Simulation summary

1. a-Ga2O3, O atom (bonded to 3 Ga; 2.77 Å from the defect) at an O vacancy with one H 3.0 Å away (charge -1; as H on metal; the missing O was bonded to 3 Ga; the metals nearest to the vacant site are Ga at 1.0 Å, Ga at 1.8 Å, Ga at 2.5 Å, Ga at 3.0 Å and Ga at 3.2 Å): r²SCAN (remark: not checked against measurements; a learned potential made the glass; metals trap two of the electrons; includes a lasting rearrangement of the glass; without the cell's charged background, about 0.2 eV higher per unit of positive charge; with the core hole its sign may differ) ΔE_B(O 1s, initial state) with respect to the pristine-film O average -0.44 eV, initial-state contribution to the O 1s binding energy shift, referenced to the same atom with no defect present -0.34 eV